Computed values

With r²SCAN, we obtain for Mn substitution for Al at the Al-terminated θ-CuAl2(001) ∥ Ta-terminated WC-type TaN(0001) CSL interface (one solute atom per 1.08 nm², matched at 3:15 surface cells, rotated by 15°, TaN strained by 0.1% and -3.7%) (remark: not checked against measurements; an idealized interface, with no sites tried inside the TaN; the fracture surfaces are metastable; the host has moments that may be an artifact; the conductor would break within itself first) a free-surface segregation energy from a substitutional site in bulk CuAl2 (negative if bound) (solute on the CuAl2 fracture surface) of -1.01 eV.